1. (010) NbS₂Cl₂ surface in C2/m, no. 12, terminated by 2 Cl over Nb, from the bulk band edges: hybrid DFT (HSE06) CBM depth below vacuum 4.50 eV